Simulation summary

aluminum nitride–gallium nitride heterointerface on a (10−10) Al0.5Ga0.5N substrate | HSE06 with spin–orbit coupling (remark: this method failed a lab check: barrier for holes) | VBM of the first layer relative to the second layer -0.911 eV [measured: the interface of AlN with GaN (wurtzite): valence band offset = 0.6 eV (GaN's edge is the higher, film, GaN grown on AlN, c-plane sapphire substrate, XPS)]
P2_13 rhodium silicide (111)/R-3m nickel bromide (0001) | r2SCAN+rVV10 (remark: this method failed a lab check: work of separation) | work of separation 1.06 J/m2
Cmcm Y3Ge4(001) on P63/mmc MnTe(0001) | r2SCAN+rVV10 (remark: this method failed a lab check: work of separation) | work of separation 0.625 J/m2
P63/mmc AuSn(10-10) on R-3m LiPb(10-11) | r2SCAN+rVV10 | work of separation 1.33 J/m2 | closest atomic contact across the interface 2.70 angstrom | contact potential Vc 1.57 eV